{"compound": "NaLiSrGeS4", "space_group": "I-4", "method": "DFT-PBEsol", "remark": "doubtful: the cell and its end members may not have kept one structure", "mixing enthalpy with respect to I-42m Li2SrGeS4 and I-42m Na2SrGeS4 [meV/atom]": -5.557}